Calculated properties

- GaN (gallium nitride) (P6_3mc), ordered alloy with silicon at a site fraction x = 1/8 on the gallium sublattice, wurtzite phase, neutral Ga7SiN8 cell with P3m1 symmetry: r²SCAN (remark: good to about 1 Å³) (V_alloy − V_host) per Si atom -1.1 Å³
- Ge (germanium) (Fd-3m), ordered alloy with silicon at a site fraction x = 1/8 on the germanium sublattice, modeled as electrically neutral Ge7Si in a P-43m cell: r²SCAN (remark: good to about 1 Å³) (V_alloy − V_host) per Si atom -3.4 Å³